DFT results

We ran GGA-PBEsol on a neutral vacancy on the Co sublattice (V<sub>Co</sub>) (next to 5 Co, 4 Mo and 3 W) in NbW<sub>2</sub>Mo<sub>3</sub>Co<sub>7</sub> intermetallic (space group #160) (52-atom supercell) and found that its DOS within ~0.4 eV of E<sub>F</sub> is 1.193 states/eV per atom, its electron spin polarization in an energy window around E<sub>F</sub> is -4.23 %, its net μ<sub>spin</sub> per cell is 5.975 μ_B and its largest local magnetic moment (spin contribution) is 1.086 μ_B.
When a neutral vacancy on the Zr sublattice (V<sub>Zr</sub>) (site 1 of 2) in ordered Zr<sub>0.75</sub>Ti<sub>0.25</sub>Te<sub>2</sub> (space group #12) (24-atom supercell) is calculated with LDA, the DOS within ~0.4 eV of E<sub>F</sub> is 0.554 states/eV per atom.